Calculated properties

LiAl3 in Cmmm
functional: SCAN+rVV10
DOS within ~0.2 eV of E_F: 0.370 states/eV per atom
mean Fermi velocity ⟨v_F⟩: 11.10 10⁵ m/s

Ca2Os2Ge2C in C2/m, constrained to the Ca2Fe2Ge2C lattice
functional: HSE12s
DOS within ~0.2 eV of E_F: 0.266 states/eV per atom

HfPdZn2 in F-43m
functional: TM
DOS within ~0.2 eV of E_F: 0.389 states/eV per atom
mean Fermi velocity ⟨v_F⟩: 4.786 10⁵ m/s

Zn7P in Fm-3m
functional: MS2
DOS within ~0.2 eV of E_F: 0.301 states/eV per atom